First-principles data

We ran PET-OMat-S (machine-learned potential) on InGa2N3 (P3m1) and found that its E_form is -0.27 eV/atom.

When ordered Ti0.5Hf0.5Si2 (F222) is calculated with DFT-PBEsol, the E_form is -0.61 eV/atom.

When O3SrZr (Pnma) is measured, the formation enthalpy is -1767.3 kJ/mol (298 K). We ran DFT-PBE on cubic perovskite O3SrZr (remark: doubtful: it includes the strain energy of another functional's geometry) and found that its E_form is -3.25 eV/atom.

When ordered Na0.5Li0.5Pd3 (C2/m) is calculated with DFT (LDA) (remark: doubtful: it includes the strain energy of another functional's geometry), the E_form is -0.07 eV/atom.

When BaBi2Sn2 (P-3m1) is calculated with PET-OMat-S (machine-learned potential), the E_form is -0.29 eV/atom.

We ran PBE+U on Mg2CrAs2O9 (Iba2) and found that its E_form is -2.15 eV/atom.

We ran rSCAN on Br2CsH2Rb3 (I4/mmm) (remark: doubtful: it includes the strain energy of another functional's geometry) and found that its E_form is -1.09 eV/atom.

We ran DFT (LDA) on Cl4Cs6O (R-3c) and found that its E_form is -2.12 eV/atom.

When B8CrFe (C2/m) is calculated with PET-OMat-S (machine-learned potential), the E_form is -0.21 eV/atom.

We ran SevenNet-l3i5 (machine-learned potential) on GaO8Sc3Zn2 (Cm) and found that its E_form is -2.59 eV/atom.

We ran PET-MAD-S 1.6 (machine-learned potential) on HfS2 (I41/amd) and found that its E_form is -1.72 eV/atom.

When RuCo2NiSi8 (R3m) is calculated with PET-OMat-S (machine-learned potential), the E_form is -0.39 eV/atom.

As measured, CdO (fcc, Fm-3m) has a formation enthalpy of -258.2 kJ/mol, or -1.338 eV/atom (298 K). We ran DFT-r2SCAN on CdO (F-43m) and found that its E_form is -1.17 eV/atom.

When PbSnS2 (R3m) is calculated with DFT-PBE (remark: doubtful: it includes the strain energy of another functional's geometry), the E_form is -0.32 eV/atom.

When AgAsLi2 (Cmcm) is calculated with DFT-PBE, the E_form is -0.48 eV/atom.

We ran DFT-r2SCAN on ordered Sr0.75Ca0.25Si2 (R32) and found that its E_form is -0.41 eV/atom.